Simulation summary

monoclinic Mg$_6$CdHgF$_{16}$ [C2/m, no. 12] was studied in GLLB-SC, where its computed electronic band gap equals 6.34 eV.

Within HSE06@PBE, the (100) surface of monoclinic InGaAlN$_3$ [P2$_1$, no. 4] (9.8 Å film) is found to have a computed electronic band gap of 2.57 eV.

Within HSE03, tetragonal ordered Sn$_{0.25}$Si$_{0.75}$ [P$\bar{4}$m2, no. 115] is found to have a computed electronic band gap of 0.55 eV.

Within HSE06, the (110) surface of diaspore (HAlO2) [Pnma] (4.1 Å film) is found to have a computed electronic band gap of 5.62 eV.

Within PBE, the (111) surface of L12 Ag$_3$In (4.9 Å film) is found to have a computed electronic band gap of 0.00 eV.

trigonal K$_3$AgCr$_2$O$_8$ [P$\bar{3}$m1, no. 164] was studied in vdW-DF-cx, where its computed electronic band gap equals 2.32 eV.

Within HSEsol, the (100) surface of orthorhombic hafnium oxide [Pca2$_1$, no. 29] (10.4 Å film) (remark: doubtful: the cells may differ in a second way, such as a distortion that only some of them made, so their differences needn't come from the stated change) is found to have a computed electronic band gap of 5.67 eV. In the lab, bulk HfO2 (amorphous) shows a band gap of 5.7 eV (electron energy loss spectroscopy).

orthorhombic HfNF [Pmn2$_1$, no. 31] was studied in HSEsol, where its computed electronic band gap equals 3.80 eV.